First-principles data

Within r2SCAN+rVV10, tetragonal Mg<sub>4</sub>SnO<sub>5</sub> [#139] is found to have a calculated E<sub>g</sub>^dir of 2.59 eV.
Within r²SCAN, Fe₂TmTe₄ [P3̄m1, No. 164] is found to have a mean atomic volume of 32 Å³ per atom.
Within r2SCAN+U, rhombohedral RbFe<sub>3</sub>V<sub>2</sub>O<sub>10</sub> [#146] (remark: the magnetic order is undecided) is found to have a site magnetic moment (max.) of 3.85 μB, a magnetic polarization J of 0.00 T and a magnetic energy difference ΔE = E<sub>other</sub> − E<sub>FM</sub> (lowest-energy other order) of -184 meV per magnetic atom.
monoclinic Hf<sub>5</sub>Fe<sub>2</sub>Cu [#8] was studied in r²SCAN, where its mean atomic volume equals 18 Å³ per atom.
Within r2SCAN+rVV10, monoclinic YInHfTe<sub>5</sub> [#6] is found to have a ρ<sub>calc</sub> of 6.13 g/cm3, an energy above the lowest-energy combination of other phases of 56 meV atom⁻¹ and an atomization energy per atom of 4.24 eV per atom.
tetragonal Mn<sub>2</sub>CoGe [#119] was studied in r²SCAN, where its ρ<sub>calc</sub> equals 8.05 g/cm3, its energy above the lowest-energy combination of other phases equals 80 meV atom⁻¹, its atomization energy per atom equals 3.91 eV per atom and its total DOS at the Fermi energy equals 0.24 per eV per atom.
Within r2SCAN+rVV10, trigonal InGeSb [#144] is found to have a mean atomic volume of 30 Å³ per atom.
Within r²SCAN, orthorhombic YMnC<sub>2</sub> [#63] is found to have a mean atomic volume of 12 Å³ per atom.
AgSn2Bi3 [R3m] was studied in r2SCAN+rVV10, where its formation energy per atom equals 0.0 eV per atom.
Within r²SCAN, a (001)-oriented surface of monoclinic Ti<sub>5</sub>Mn<sub>8</sub> [#8] is found to have a γ<sub>surf</sub> of 2.3 J/m^2.
Within r²SCAN, a (110)-oriented surface of tetragonal CdZnGe<sub>2</sub>As<sub>4</sub> [#82] is found to have a γ<sub>surf</sub> of 0.6 J/m^2.
Within r²SCAN, monoclinic Ba<sub>3</sub>RhSe<sub>5</sub> [#14] is found to have a ρ<sub>calc</sub> of 5.37 g/cm3, an energy above the lowest-energy combination of other phases of 44 meV atom⁻¹, an atomization energy per atom of 4.41 eV per atom and a total DOS at the Fermi energy of 0.16 per eV per atom.
Mn2Si4O11 [P-1] was studied in r2SCAN+U+rVV10, where its site magnetic moment (max.) equals 2.97 μB, its magnetic polarization J equals 0.00 T and its magnetic energy difference ΔE = E<sub>other</sub> − E<sub>FM</sub> (lowest-energy other order) equals -88 meV per magnetic atom.
orthorhombic TmCuO<sub>3</sub> [#62] was studied in r2SCAN+U, where its formation energy per atom equals -2.4 eV per atom.
Within r²SCAN, tetragonal Co<sub>4</sub>Rh<sub>7</sub>Zn<sub>2</sub>Ga<sub>6</sub>Ge [#123] (remark: the magnetic order is undecided) is found to have a net magnetization of 0.3 μB/atom.
Within r²SCAN, Ca2Pd2O5 [Pbam] is found to have a mean atomic volume of 13 Å³ per atom.